Computed values

compound & symmetry & system & functional & density of electronic states g(E) within roughly 0.4 eV on either side of the Fermi level [states/eV per atom] \\
\hline
ScAg2Sb & P4/mmm & neutral Sb-on-Sc antisite, 32-atom cell & r2SCAN-L & 0.320 \\